Within r2SCAN meta-GGA, a neutral vacant silicon site (Vac_{Si}) (site 3 of 3) in TiRu₆Si₅ [#12] (36-atom simulation cell, with respect to the elemental phases) (remark: doubtful) is found to have a defect formation energy of 0.78 eV.